Calculated properties

When Ba2SH2 in P-3m1 (at 8 GPa) is calculated with HSE06 hybrid DFT, the computed band gap is 3.04 eV.